DFT results

We ran PBEsol+SOC on the (001) surface plane of calcium manganese nitride Ca<sub>2</sub>MnN<sub>3</sub> (No. 2) (5.8 Å thick layer) and found that its E<sub>vac</sub> − E<sub>CBM</sub> is 2.73 eV. When the (100) surface plane of barium nickel zinc arsenide BaNiZnAs<sub>2</sub> (No. 119) (8.2 Å thick layer) is calculated with SevenNet-l3i5 (machine-learned potential), the surface energy γ is 0.35 J m-2. We ran rVV10 on a neutral missing Te atom (v<sub>Te</sub>) (next to 1 In) in bismuth indium telluride BiInTe<sub>3</sub> (No. 2) (30-atom supercell, referenced to the pure elements) and found that its energy of formation is 0.46 eV. When the BeZn<sub>3</sub>SeTe<sub>3</sub>(010) surface (No. 8) (6.2 Å thick layer) is calculated with HSE, the ionization energy is 6.01 eV. We ran r2SCAN+D3(BJ) on Au3Te6Br2Cl (P1) and found that its VRH shear modulus G is 10.94 GPa, its isotropic Young's modulus in the Voigt–Reuss–Hill (VRH) scheme is 29.84 GPa, its maximum phonon frequency at Γ (simulation cell) is 174.9 cm^-1, its formation energy referenced to the Cm phases of AuTe<sub>2</sub>Cl and AuTe<sub>2</sub>Br is 1.664 meV per atom, its polycrystalline Poisson's ratio ν (Hill average) is 0.363 and its polycrystalline longitudinal sound velocity is 2.638 km s⁻¹. We ran GGA-PBEsol on CdHgZn6Se8 (P-42m) and found that its ΔH<sub>f</sub> is -0.59 eV/atom. We ran LDA on the (010) surface of YNiAl3 (Pnma) (6.0 Å film) (remark: doubtful: it includes the strain energy of another functional's geometry) and found that its surface energy γ is 1.77 J m-2. We ran optB88-vdW on the neutral B interstitial (B<sub>i</sub>) in indium sulfide In<sub>3</sub>S<sub>4</sub> (No. 2) (35-site supercell, μ_In at the In-rich limit) (remark: doubtful: it includes the strain energy of another functional's geometry) and found that its energy of formation is 1.54 eV. When the (11-20) surface plane of strontium palladium phosphide SrPdP (No. 187) (6.1 Å thick layer) is calculated with SevenNet-0 (machine-learned potential), the surface energy γ is 0.79 J m-2. We ran rev-vdW-DF2 on CaMgP<sub>2</sub>Se<sub>6</sub> (No. 146) and found that its ΔH<sub>f</sub> is -0.74 eV/atom. We ran HSE on a neutral missing Se atom (v<sub>Se</sub>) (site 2 of 9) in Pt<sub>5</sub>Se<sub>9</sub>Te (No. 1) (supercell of 30 atoms) and found that its N(E) within ~0.4 eV of E<sub>F</sub> is 0.192 states/eV per atom. When the (001) surface plane of rubidium sodium zinc sulfide RbNaZnS<sub>2</sub> (No. 15) (10.6 Å thick layer) is calculated with HSE, the mean nearest-neighbor separation is 2.581 angstrom, the slab thickness between the outermost nuclei is 9.123 angstrom and the minimum atomic pair distance r<sub>min</sub> is 2.186 angstrom. When Re substituting for Ag in AgBC4N4 (P-43m) (1 in 4) is calculated with LDA, the M<sub>tot</sub> per cell is 2 μ_B and the highest spin magnetic moment among all atomic sites is 0.982 μ_B. When a neutral H interstitial in Li2CaHfF8 (I-4) (24-atom cell) is calculated with LDA (remark: doubtful: differences from other cells or methods may come from unequal k-meshes, smearings or other settings), the highest spin magnetic moment among all atomic sites is 0.237 μ_B. We ran r²SCAN on a neutral missing Mg atom (v<sub>Mg</sub>) (site 2 of 3) in magnesium nickel oxide Mg<sub>5</sub>Ni<sub>3</sub>O<sub>8</sub> (No. 166) (32-atom supercell, referenced to the pure elements) (remark: doubtful: two programs disagree under PBEsol) and found that its energy of formation is 7.54 eV. When SrCa<sub>2</sub>Ga<sub>2</sub> intermetallic (No. 127) is calculated with MACE-MPA-0 (machine-learned potential) (remark: doubtful: it relaxed to a cell whose proportions differ from the given one's by over 8%), the ΔH<sub>f</sub> is -0.34 eV/atom. We ran HISS on the (010) surface of TiVO4 (P21/m) (7.3 Å film) and found that its highest spin magnetic moment among all atomic sites is 1.546 μ_B. We ran rev-vdW-DF2 on a neutral missing Pt atom (v<sub>Pt</sub>) (7-fold site) in Ca<sub>3</sub>Pt<sub>7</sub>Zn<sub>2</sub> intermetallic (No. 12) (36-atom supercell, referenced to the pure elements) (remark: doubtful: it includes the strain energy of another functional's geometry) and found that its energy of formation is 1.89 eV. When the (100) surface of Cs2HgSnTe4 (I-42m) (4.5 Å film) is calculated with HISS, the computed bandgap energy is 2.45 eV. We ran HISS on the zirconium telluride Zr<sub>3</sub>Te (No. 123) and found that its N(E) within ~0.2 eV of E<sub>F</sub> is 0.609 states/eV per atom and its mean carrier speed at the Fermi energy is 4.674 10⁵ m/s. We ran rVV10 on Ge substituting for C in Y2CI2 (R-3m) (1 in 7) and found that its ΔE<sub>sub</sub> is -0.39 eV. We ran GGA-PBEsol on the (100) surface of CaMnRuSi2 (I-4m2) (6.0 Å film) and found that its vacuum work function is 4.14 eV. When Ge<sub>2</sub>SeO<sub>3</sub> (No. 4) is calculated with MACE-MPA-0 (machine-learned potential), the polycrystalline shear wave velocity is 2.159 km s⁻¹ and the Debye temperature (elastic) is 266.7 K. When the Ge<sub>5</sub>SSe<sub>3</sub>Te(11-20) surface (No. 160) (4.0 Å thick layer) is calculated with HSE, the computed minimum direct energy gap is 1.553 eV. We ran r²SCAN on the Sn<sub>4</sub>GeTe<sub>5</sub>(100) surface (No. 79) (9.8 Å thick layer) and found that its E<sub>vac</sub> − E<sub>CBM</sub> is 3.63 eV. When Se substituting for S in NbS (P-6m2) (12.5% Se) is calculated with r2SCAN+SOC (remark: doubtful: the cells may differ in a second way, such as a distortion that only some of them made, so their differences needn't come from the stated change), the N(E) within ~0.4 eV of E<sub>F</sub> is 0.564 states/eV per atom. We ran GGA-PBEsol on the (10-10) surface of Fe2Rh3Cu (P-3m1) (10.8 Å film) (remark: doubtful: the cell's symmetry or starting geometry may have kept it from a lower structure) and found that its highest spin magnetic moment among all atomic sites is 3.202 μ_B. When the HgZn<sub>4</sub>S<sub>2</sub>Te<sub>3</sub>(010) surface (No. 8) (4.1 Å thick layer) is calculated with HISS+SOC, the computed minimum direct energy gap is 3.353 eV. We ran r²SCAN on the (100) surface plane of TiPtPdAu intermetallic (No. 119) (3.9 Å thick layer) and found that its mean nearest-neighbor separation is 2.572 angstrom, its slab thickness between the outermost nuclei is 2.881 angstrom and its minimum atomic pair distance r<sub>min</sub> is 2.441 angstrom. When a neutral native Cl interstitial (Cl<sub>i</sub>) in lanthanum indium chloride La<sub>4</sub>InCl<sub>5</sub> (No. 2) (supercell of 30 atoms) is calculated with HSE, the N(E) within ~0.4 eV of E<sub>F</sub> is 0.307 states/eV per atom. In experiments on MoC (phase not stated), the band gap is 0 eV (a metal, no gap). We ran r2SCAN+rVV10 on γ-molybdenum monocarbide and found that its computed bandgap energy is 0.00 eV. When a neutral missing P atom (v<sub>P</sub>) in CaP<sub>2</sub>O<sub>4</sub>H<sub>4</sub> (No. 15) (44-atom supercell, referenced to the pure elements) is calculated with r2SCAN+D3(BJ), the energy of formation is 2.62 eV.